Calculated properties

interstitial Pt in amorphous Ti₃₇Al₂₇C₃₆, largest interstitial voids as initial sites, relaxed, arithmetic mean over sites by PBEsol on r2SCAN geometries (remark: the same calculation in r2SCAN missed its lab check; a learned potential made the glass; an estimate, as the glass settled further at some sites; single hops understate the barrier to diffusion) → solution energy at the easiest hop's saddle (against bulk Pt) -0.65 eV
interstitial Y in amorphous W₅₀Si₂₀N₃₀, largest interstitial voids as initial sites, relaxed, arithmetic mean over sites by r2SCAN (remark: this method missed its lab check; a learned potential made the glass; other atoms move most in some hops; a lower path may be missing; an estimate, as the glass settled further at some sites; single hops understate the barrier to diffusion) → solution energy at the easiest hop's saddle (against bulk Y) 1.14 eV
interstitial La in amorphous Ni₆₀Nb₄₀, largest interstitial voids as initial sites, relaxed, arithmetic mean over sites by PBEsol on r2SCAN geometries (remark: not checked against measurements; a learned potential made the glass; other atoms move most in some hops) → solution energy at the easiest hop's saddle (against bulk La) 3.61 eV
an extra Y atom in amorphous Ta36Si14N50, relaxed from the largest voids, mean over sites by r2SCAN (remark: this method missed its lab check; a learned potential made the glass; the glass settled further at some sites; other atoms move most in some hops; an estimate, as the glass settled further at some sites; single hops understate the barrier to diffusion) → solution energy at the easiest hop's saddle (against bulk Y) 0.67 eV